* NH4Ni(HCO2)Cl2 (C2/c): r²SCAN+U+rVV10 shifted to the HSE06 gap refractive index n for 589 nm light polarised nearly normal to the b–c plane 1.67, n_b(589 nm) 1.67, n(589 nm) at 6° from c 1.81